First-principles data

1. Cs2PbZn2S4 (space group C2/m): MACE-MPA-0 (machine-learned potential) lowest zone-center optical phonon frequency (negative if imaginary) 33.35 cm-1
2. Pb3SnS4 (space group P2_1/m): HSEsol computed bandgap 1.1 eV
3. ZrRh5Al4, thin film exposing the (101) face, thickness: approx. 9 Å, indexing: ordered cell, substitution: Mg for outermost Al: HSE06 hybrid DFT computed bandgap 0.0 eV
4. VMo4 (space group C2/m): DFT (PBEsol) formation energy from the elements -0.1 eV/atom
5. Pt3Ag (space group R-3m): r2SCAN+SOC D(E) averaged from about 0.2 eV below to about 0.2 eV above E_F 1.038 states/eV per atom, average v_F 3.910 10⁵ m/s
6. chalcopyrite CuBS2, Se on the Cu site (SeCu), substituted fraction x = 1/8: DFT-LDA (remark: doubtful: it includes the strain energy of another functional's geometry) energy of substitution 4.0 eV
7. trigonal Na3InCl6(0001), film thickness 6.2 Å: HSE06 hybrid DFT conduction band minimum below the vacuum level 2.3 eV
8. Zn2MnPN4 (space group Fmm2): DFT (PBEsol) largest atomic spin magnetic moment 3.190 μ_B
9. TiTaW2 (space group F-43m), (110) surface, 6.7 Å film: N12 D(E) averaged from about 0.2 eV below to about 0.2 eV above E_F 1.301 states/eV per atom
10. GdCuCd(10-10) (space group P-62m), film thickness 12.8 Å: DFT (PBEsol) D(E) averaged from about 0.2 eV below to about 0.2 eV above E_F 1.315 states/eV per atom, spin polarization near the Fermi level -28.12 %, largest atomic spin magnetic moment 7.061 μ_B
11. MgZr2In5 (space group Pbam), Pb substituting for In (site 2 of 3), 1 in 20: r2SCAN meta-GGA D(E) averaged from about 0.4 eV below to about 0.4 eV above E_F 0.429 states/eV per atom
12. Zr2SnS6 (space group P-3m1), neutral Sn interstitial (Sn(i)), 36-atom host supercell, chemical potentials taken from the elemental phases: r2SCAN+D3(BJ) energy of formation 1.1 eV
13. In3GaAl4N2P6 (space group Cm): r2SCAN meta-GGA density 3.842 g/cm³, avg. NN distance r_NN 2.277 Å, lattice constant a 26.06 Å, lattice parameter b 3.816 Å, unit-cell parameter c 6.612 Å, lattice parameter β (conventional cell) 104.7 deg
14. V3Ni (space group Pm-3n), Bi substituting for Ni, 1 in 8: HSE06 hybrid DFT D(E) averaged from about 0.4 eV below to about 0.4 eV above E_F 0.745 states/eV per atom
15. PdIn2(1 1 1) (space group Fm-3m), film thickness 18.3 Å: HISS work function Φ 4.1 eV
16. NaNpCO5(1 0 0) (space group Pmn2_1), film thickness 7.3 Å: DFT (PBEsol) (remark: doubtful) work function Φ 2.9 eV
17. GeAs2Te4 (space group R-3m), Re on the Ge site (ReGe), substituted fraction x = 1/4: HSE06 hybrid DFT (remark: doubtful: the moment doesn't fit the electron count, so bands are partly filled on this k-mesh) computed largest spacing between adjacent energy levels near the Fermi level 0.286 eV, computed energy separation between the highest filled and lowest empty states 0.000 eV, net spin magnetization integrated over the cell 1.5 μ_B, largest atomic spin magnetic moment 1.492 μ_B
18. YScAg4 (space group P4/mmm): PET-OMAD-S (machine-learned potential) lowest zone-center optical phonon frequency (negative if imaginary) 83.29 cm-1
19. Sr2Ag4SnGe3 (space group P-4m2), neutral Ge vacancy (VGe) (5-fold site), 30-atom host supercell, chemical potentials taken from the elemental phases: rev-vdW-DF2 (remark: doubtful: it includes the strain energy of another functional's geometry) energy of formation 0.9 eV
20. VAu3(0 0 1) (space group P4/nmm), film thickness 13.3 Å: DFT (PBEsol) surface energy 1.3 J/m2
21. Ni2AuSn2 (space group P3m1): HSE12+SOC D(E) averaged from about 0.2 eV below to about 0.2 eV above E_F 0.263 states/eV per atom
22. Zr2C (space group R-3m): MS0 (remark: doubtful: it includes the strain energy of another functional's geometry) formation energy from the elements -0.7 eV/atom
23. MgAg3ZnGa(1 0 0) (space group P2_1/m), film thickness 22.2 Å: DFT (PBEsol) D(E) averaged from about 0.2 eV below to about 0.2 eV above E_F 0.301 states/eV per atom
24. TaWSSe3 (space group P-3m1), I on the Se site (ISe) (site 2 of 3), substituted fraction x = 1/18: r2SCAN meta-GGA D(E) averaged from about 0.4 eV below to about 0.4 eV above E_F 0.312 states/eV per atom